compound & case & functional & remark & result \\
\hline
shorted parallel-plate capacitor made of (0001)-oriented WZ Al₀.₆₇Sc₀.₃₃N and (111)-oriented, titanium-terminated TiN electrodes & 8 ML (cation planes), minority cation in zigzag chains, rocksalt TiN strained in-plane to the film, sharp interfaces, single domain, interfacial metal layer of the top electrode replaced by Ru, P pointing toward the top interface & r2SCAN+rVV10 & not checked against measurements; the electrode is strained by up to 5.6% & zero-field OOP polarization of the mid-film geometry (layered-hexagonal ref.) 112.0 μC/cm2; mid-film electric displacement 115.2 μC/cm2; out-of-plane strain at the film center relative to bulk with the same in-plane lattice parameters 0.6 % \\
short-circuited Ir/o-Hf₀.₅Zr₀.₅O₂/Ir heterostructure (polar Pca2_1 phase, all layers (111)-oriented) & 6 cation planes thick, ordered alloy, fcc Ir strained to fit the film, abrupt single-domain model, polarization counted from cubic fluorite, with 1/2 H added for each outermost cation at its top interface, polarized toward the top interface & r2SCAN+rVV10 & not checked against measurements & zero-field out-of-plane polarisation of the structure at the film centre, referenced to the cubic fluorite phase 32.4 μC/cm2; mid-film electric displacement 32.1 μC/cm2; out-of-plane strain at the film center relative to bulk with the same in-plane lattice parameters 0.0 %; average out-of-plane polar off-centering of cations relative to anions in the bulk 0.17 Å \\